r2SCAN gives SrTi3O7 (space group P21/m) a mean interatomic distance between strontium and its 5 nearest neighbouring atoms of 2.519 Å.